Calculated properties

We ran ωB97X-D3(BJ) on the gas-phase abstraction Ni(EtCp)2 + CH3 → Ni(cyclo[C(CH2CH2)CHCHCHCH])(EtCp) + CH4 and found that its net atomic charge of Ni in the first product by Hirshfeld partitioning is 0.19 e, its C-H bond length in the second product (bond formed by the reaction) is 1.10 angstrom, its Mayer bond order of the new C-H bond in the second product is 1.00 and its Hirshfeld partial charge q(C) in the second product is -0.17 e.